| formula | symmetry | theory | V/N [Å3/atom] |
|---|---|---|---|
| Y3GaO | Cmcm | r²SCAN+rVV10 | 20.9 |
| Ag3CuPt6Ti2 | #8 | r²SCAN+SOC | 15.3 |
| Mo2V3NbSi2 | #25 | GGA-PBEsol | 13.8 |
| Pb2GaLiO6 | #162 | MACE-MPA-0 (machine-learned potential) | 12.4 |